DFT results

## tetragonal B1 F4 Ga1 in I-42m, (114) slab
r²SCAN results
surface energy γ: 0.11 J/m2

## orthorhombic C5 Y4 in Pbam, (210) slab
r²SCAN results
surface energy γ: 1.33 J/m2

## rhombohedral Ir1 Pt1 in R-3m, (0001) slab
r²SCAN results
surface energy γ: 1.47 J/m2

## tetragonal Al8 Ni1 Sc2 in P4/mmm, (100) slab, spin polarisation off
r²SCAN results
surface energy γ: 1.54 J/m2